According to PBEsol, B hopping between interstitial positions in niobium (path: the lowest for long-range travel) (remark: this method makes the host too soft in shear; an unconfirmed saddle; this method missed its lab check) has a biaxial strain sensitivity of the activation energy for migration, (110) plane, tension positive, signed minimum over orientations of -51 meV/%, a strain derivative of the migration barrier for biaxial strain in the (110) plane (tensile positive), maximum over orientations of 96 meV/%, a (∂Em/∂ε)_min over orientations, uniaxial stress along [100], tension positive of -54 meV/% and an upper limit over orientations of the slope of hopping barrier versus tensile strain, uniaxial loading along [100] of 104 meV/%.